Ca3Zn2As2Se2 [R-3m] / r²SCAN+rVV10 / theoretical density: 4.52 g cm⁻³ / energy relative to competing phases: 2 meV per atom / cohesive energy: 3.88 eV per atom
FeNi2Si3 [P-3m1] / r²SCAN / theoretical density: 6.59 g cm⁻³ / energy relative to competing phases: 184 meV per atom / cohesive energy: 4.90 eV per atom / density of states at the Fermi energy: 0.20 per eV per atom